DFT results

HfNbCrN3 (C2/m) / HSE12s (remark: not the ground state) / magnetic moment: 0.46 μB/atom
VFe2Ni3 (P4/mmm, No. 123), (001) biaxial strain, ε∥ = +2.4%, ε⊥ = 0 / DFT (r2SCAN) / magnetic moment: 1.19 μB/atom